DFT results

r2SCAN run on rutile titanium dioxide (No. 136), Os_{Ti} center, net charge +4 e (remark: such values missed their lab check, which had only other elements) finished: initial-state Ti 2p core-level binding-energy shift relative to the perfect crystal, averaged over 2 atoms 3.1 Å from the defect center = 0.01 eV, initial-state Ti 2p BE shift vs. pristine bulk (one atom, 3.7 Å from defect center) = -0.16 eV